Calculated properties

## a-InZnO (In:Zn = 2:1), O atom (neighbours In at 2.04 Å (which has 4 O), In at 2.10 Å (5 O), In at 2.34 Å (5 O), In at 2.47 Å (6 O); 2.39 Å from the defect) at an O vacancy (charge +2; the missing O was bonded to 3 In and 1 Zn; nearest metals In at 2.3 Å, In at 2.3 Å, In at 2.6 Å, Zn at 2.7 Å and In at 3.3 Å)
r2SCAN ΔSCF results
remark: not checked against measurements; a learned potential made the glass; includes a lasting rearrangement of the glass; without the cell's charged background, about 0.2 eV higher per unit of positive charge
O 1s XPS binding energy shift vs. the mean over O atoms in the defect-free film: 0.39 eV

## InGaZnO4 (amorphous, low density, 5.24 g/cm³), O atom (neighbours Zn at 1.95 Å (which has 4 O), Zn at 1.95 Å (4 O), In at 2.14 Å (6 O), In at 2.29 Å (4 O); 3.68 Å from the defect) at an O vacancy holding one H (charge -1; as H on metal; the missing O was bonded to 2 In and 1 Zn; nearest metals In at 1.5 Å, In at 1.8 Å, Zn at 2.1 Å, Ga at 3.3 Å and Zn at 3.5 Å)
r2SCAN ΔSCF results
remark: not checked against measurements; a learned potential made the glass; it may ionize in a larger cell; metals trap two of the electrons, and in HSE06 such forms are almost never as stable as charge +1; without the cell's charged background, about 0.2 eV higher per unit of positive charge
O 1s XPS binding energy shift vs. the mean over O atoms in the defect-free film: 0.01 eV